At the r²SCAN+rVV10 level, the reaction SiH4(g) + Cl* → H* + SiH3Cl(g) (exchange with a surface group; the two bonds swap partners) at a surface Si atom on Cl-covered Si(001)-2×1, with one P atom just under the site (2.36 nm² cell) shows a d(H–Si) at the TS (bond formed) of 1.62 angstrom, a d(Si–Cl) at the TS (bond formed) of 2.36 angstrom, a d(H–Si) at the TS (bond cleaved) of 1.78 angstrom, a d(Si–Cl) at the TS (bond cleaved) of 2.33 angstrom and a minimum possible magnitude of the imaginary frequency at the saddle point of 301 cm^-1.

At the r²SCAN+rVV10 level, the reaction aniline → NHPh* + H* (by N-H scission, opening one of the surface's Si-Si bonds) on Si(100)-(2×1), with one H on each dimer atom (1.18 nm² cell) (remark: the saddle covers only part of the step) shows a dTS(H–Si) of the bond formed in the reaction of 2.55 angstrom, a dTS(N–Si) of the bond formed in the reaction of 1.96 angstrom, a dTS(N–H) of the bond cleaved in the reaction of 1.03 angstrom, a Si-Si distance at the transition state, for a bond that the reaction breaks of 3.17 angstrom, a lower limit on the imaginary-mode wavenumber at the TS of 126 cm^-1 and a ZPE correction to ETS (reference: separated reactants) of 0.05 eV.

At the r²SCAN+rVV10 level, the reaction O-H* + Si2H6 → O-SiH3* + SiH4 (first ligand exchange) on α-cristobalite SiO2(101) with 4.9 Q3 silanols (single Si-OH) per nm² (1.63 nm² surface cell) shows a d(H–Si) at the TS (bond formed) of 2.14 angstrom, a d(Si–O) at the TS (bond formed) of 1.82 angstrom, a d(O–H) at the TS (bond cleaved) of 1.06 angstrom, a TS bond length of the Si–Si bond that is cleaved of 2.72 angstrom and a minimum possible magnitude of the imaginary frequency at the saddle point of 581 cm^-1.

According to r²SCAN+rVV10, the reaction SiH4(g) + Cl* → H* + SiH3Cl(g) (exchange with a surface group; the two bonds swap partners) at a surface Si atom on Si(001)-(2×1)-Cl surface, one C atom located just below the surface reaction site (2.36 nm² surface cell) has a d(H–Si) at the TS (bond formed) of 1.62 angstrom, a d(Si–Cl) at the TS (bond formed) of 2.43 angstrom, a d(H–Si) at the TS (bond cleaved) of 1.73 angstrom, a d(Si–Cl) at the TS (bond cleaved) of 2.42 angstrom and a minimum possible magnitude of the imaginary frequency at the saddle point of 268 cm^-1.

At the r²SCAN+rVV10 level, the reaction O-H* + Si2H6 → O-SiH3* + SiH4 on amorphous Si2N2O surface terminated with 1.7 NH2, 3.4 OH and 3.4 NH groups per nm² (1.18 nm² supercell) (remark: one patch of a glass that a learned potential made; the slab has a lower form) shows a dTS(H–Si) of the bond formed in the reaction of 2.18 angstrom, a dTS(Si–O) of the bond formed in the reaction of 1.80 angstrom, a dTS(O–H) of the bond cleaved in the reaction of 1.05 angstrom, a Si-Si distance at the transition state, for a bond that the reaction breaks of 2.74 angstrom and a lower limit on the imaginary-mode wavenumber at the TS of 421 cm^-1.

At the r²SCAN+rVV10 level, the reaction SiH2* → SiH* + H* (decomposition of an adsorbed fragment; the group's H moves to a surface Si atom that is bonded to its site) bridging neighbouring atoms of two dimers in one row (Ge and Ge) on Si(001)-(2×1) with no spectator adsorbates around the reaction site (2.36 nm² surface cell) shows a d(H–Si) at the TS (bond formed) of 1.80 angstrom, a d(Si–H) at the TS (bond cleaved) of 1.71 angstrom and a minimum possible magnitude of the imaginary frequency at the saddle point of 373 cm^-1.

At the r²SCAN+rVV10 level, the reaction O-H* + Si2H6 → O-SiH3* + SiH4 on a-Al2O3 with a surface OH coverage of 7.2 per nm² (1.11 nm² supercell) (remark: one patch of a glass that a learned potential made; other bonds change too; the slab has a lower form) shows a dTS(H–Si) of the bond formed in the reaction of 2.23 angstrom, a dTS(Si–O) of the bond formed in the reaction of 1.75 angstrom, a dTS(O–H) of the bond cleaved in the reaction of 1.02 angstrom, a Si-Si distance at the transition state, for a bond that the reaction breaks of 2.87 angstrom, a lower limit on the imaginary-mode wavenumber at the TS of 206 cm^-1 and a ZPE correction to ETS (reference: separated reactants) of 0.02 eV.